DFT results

La5YO9 (R3), +3.6% biaxial strain in the (0001) plane; PBEsol; hole mass (harmonic mean over directions) 2.056 m_e